Computed values

the reactant complex of the gas-phase oxidative addition Ir(acac)(CO) + N2H4 → Ir(acac)(NH2)2(CO) (singlet; acac: acetylacetonate) was studied in PBE0-D3(BJ)//ωB97X-D3(BJ) (remark: not checked against measurements), where its ΔH_298 with respect to the isolated reactants equals -210.4 kJ mol⁻¹. the reactant complex of the gas-phase ligand exchange Al(CH3CH(CH3)O)(CH3)2 + SiH2Cl2 → Al(CH3)2Cl + SiH2ClOCH(CH3)2 (singlet) was studied in r2SCAN-D4//ωB97X-D3(BJ) (remark: not checked against measurements), where its ΔH_298 with respect to the isolated reactants equals -52.1 kJ mol⁻¹. the reactant complex of the gas-phase protolysis WH2Cp2 + HI → WH2CpI + CpH (singlet) was studied in ωB97M-V//ωB97X-D3(BJ) (remark: not checked against measurements), where its ΔH_298 with respect to the isolated reactants equals -28.6 kJ mol⁻¹. Within ωB97M-V//ωB97X-D3(BJ), the reactant complex of the gas-phase oxidative addition Co(CO)2(NO) + CH3CH2I → Co(C2H5)I(CO)2(NO) (singlet) (remark: not checked against measurements; spin-contaminated) is found to have a ΔH_298 with respect to the isolated reactants of -65.4 kJ mol⁻¹.